Computed values

crystal  symmetry  system  theory  remark  result
Pd3Te  I-4  (1 1 0)-oriented surface, film 14.4 angstroms in thickness  r2SCAN  -  work function 4.56 eV
BaSrPt2Te2  Imm2  -  SOGGA  -  formation energy -1.06 eV/atom
Ca5MnP4  Cm  (0 1 0)-oriented surface, film 4.0 angstroms in thickness  r2SCAN+rVV10  not the ground state  ionization energy 3.39 eV
MoCuAl2  P4/mmm  -  r2SCAN  -  lattice constant a 3.996 Å; lattice constant c 3.497 Å